First-principles data

BiIn2Pd8 (space group Cmmm, #65), Cd_{In} center, substituted fraction x = 1/6 by DFT-HSE06 → electronic density of states near the Fermi level (within about 0.4 eV) 0.245 states/eV per atom
Pd2IrTe6 (space group P-31m, #162) by DFT-HSE06 → electronic density of states near the Fermi level (within about 0.4 eV) 0.291 states/eV per atom
ZnCaSi (space group P63/mmc, #194) by r2SCAN+D3(BJ) → electronic density of states near the Fermi level (within about 0.4 eV) 0.230 states/eV per atom
Pd2AsTe (space group P21/c, #14), Sn_{As} center, substituted fraction x = 1/8 by BEEF-vdW → electronic density of states near the Fermi level (within about 0.4 eV) 0.466 states/eV per atom
orthorhombic Cu2GeSe3, Si_{Cu} center, substituted fraction x = 1/10 by DFT-r2SCAN (remark: doubtful: the average over energy may be far from the value at the Fermi level itself, and can even change the other way) → electronic density of states near the Fermi level (within about 0.4 eV) 0.174 states/eV per atom
Li2GeZrSe4 (space group P2/m, #10), P_{Se} center (next to 2 Ge, 3 Li and 1 Zr), doped with 25% phosphorus by DFT-PBEsol → electronic density of states near the Fermi level (within about 0.4 eV) 0.239 states/eV per atom
GaNiNb4 (space group P4/mcc, #124), neutral V_{Nb} center, supercell size: 24 atoms by DFT (LDA) → electronic density of states near the Fermi level (within about 0.4 eV) 0.952 states/eV per atom
Hf2ZrNbN4 (space group P-6m2) by WC → electronic density of states near the Fermi level (within about 0.4 eV) 0.346 states/eV per atom
TiHfN (space group P3m1, #156), neutral Ti_{Hf} center, supercell size: 27 atoms by HISS → electronic density of states near the Fermi level (within about 0.4 eV) 0.500 states/eV per atom
YLa5As6 (space group C2/m, #12), neutral V_{As} center (site 1 of 2), supercell size: 36 atoms by r2SCAN+SOC → electronic density of states near the Fermi level (within about 0.4 eV) 0.247 states/eV per atom
Mo3ZrS7Te (space group P3m1, #156), neutral V_{S} center (site 6 of 7), supercell size: 36 atoms by HSE06+D3(BJ) → electronic density of states near the Fermi level (within about 0.4 eV) 0.172 states/eV per atom
1T-NbSe2 by optB86b-vdW → electronic density of states near the Fermi level (within about 0.4 eV) 0.552 states/eV per atom
WTaAs2 (space group Amm2, #38) by MS-B86bl → electronic density of states near the Fermi level (within about 0.4 eV) 0.557 states/eV per atom
Au2AgSn (space group P4/mmm), Pd substituting for Ag, 1 in 8 by r2SCAN+SOC → electronic density of states near the Fermi level (within about 0.4 eV) 0.300 states/eV per atom
Pt3TaS4Se4 (space group P3m1, #156) by DFT (LDA) → electronic density of states near the Fermi level (within about 0.4 eV) 0.238 states/eV per atom
Ge2SiC (space group Pm), In substituting for Si (next to 3 C), 1 in 6 by DFT-r2SCAN → electronic density of states near the Fermi level (within about 0.4 eV) 0.087 states/eV per atom